At the r2SCAN+rVV10 level, rhombohedral RbNaB<sub>2</sub>Cl<sub>8</sub> [R-3m] shows a basal-plane hole effective mass of 4.5 mₑ and a hole effective mass along [001] of 4.8 mₑ.
According to r2SCAN+rVV10, triclinic BaAu<sub>2</sub>F<sub>12</sub> [P1] has a hole effective mass at 19° from the b axis of 5.4 mₑ, a m<sub>h</sub>* at 5° from [111] of 7.6 mₑ and an effective hole mass along a direction 19° from the a axis of 29 mₑ.
At the r²SCAN level, BaCaSi [Pnma] shows a hole effective mass along [010] of 0.55 mₑ, an effective mass of holes in the a direction of 1.2 mₑ and a hole effective mass along [001] of 2.8 mₑ.
According to r2SCAN+U, La2MnGaO6 [P21/c] has an effective hole mass along a direction tilted 10° from the normal to the a–b plane of 0.63 mₑ, an effective hole mass along a direction 10° from the a axis of 2.4 mₑ and a hole effective mass along [010] of 2.7 mₑ.
According to r2SCAN+rVV10, Cr2(NH3)6(NH2)3I3 [P63/mmc] has a hole effective mass along [001] of 20 mₑ.
At the r²SCAN level, tetragonal La<sub>2</sub>Cd<sub>2</sub>SbPO<sub>2</sub> [P4mm] shows a basal-plane hole effective mass of 0.27 mₑ and a hole effective mass along [001] of 1.8 mₑ.
At the r2SCAN+rVV10 level, triclinic C<sub>18</sub>H<sub>12</sub>O<sub>14</sub>Yb<sub>2</sub> [P-1] shows a m<sub>h</sub>* at 14° from [11−1] of 18 mₑ and a m<sub>h</sub>* at 13° from [1−10] of 21 mₑ.
At the r²SCAN level, trigonal Sc<sub>2</sub>GaF<sub>9</sub> [P-3m1] shows a basal-plane hole effective mass of 3.9 mₑ and a hole effective mass along [001] of 3.9 mₑ.
At the r2SCAN+U level, monoclinic K<sub>3</sub>Co<sub>2</sub>O<sub>4</sub> [C2/c] shows an effective hole mass along a direction tilted 2° from the c axis of 1.9 mₑ, a hole effective mass along [010] of 15 mₑ and a hole effective mass at 2° from the a* axis of 36 mₑ.
According to r²SCAN, orthorhombic InSe<sub>2</sub>O<sub>5</sub>F [C222<sub>1</sub>] has an effective mass of holes in the a direction of 1.9 mₑ, a hole effective mass along [001] of 4.2 mₑ and a hole effective mass along [010] of 26 mₑ.
At the r2SCAN+rVV10 level, C20H12ClFO2S [P-1] shows a m<sub>h</sub>* at 6° from [10−1] of 1.0 mₑ, a m<sub>h</sub>* at 10° from [101] of 3.0 mₑ and an effective mass of holes at 2° to the ac-plane normal of 24 mₑ.
At the r²SCAN level, monoclinic ZrTiCo<sub>2</sub>Sb<sub>2</sub> [Pm] shows an effective hole mass along a direction 3° from the a axis of 1.4 mₑ, a hole effective mass along [010] of 1.5 mₑ and an effective hole mass along a direction tilted 3° from the normal to the a–b plane of 1.9 mₑ.